With PET-MAD-S 1.6 (machine-learned potential), we obtain for Cs2MgCdBr6 (Fm-3m) an atomic volume of 33 Å3/atom.